Computed values

## CoRuTiGe [F4̄3m], neutral Ge antisite on the Co site (Ge(Co)), vs. pure elements, 32 atoms/cell
DFT-PBEsol results
formation energy E_f: 2.14 eV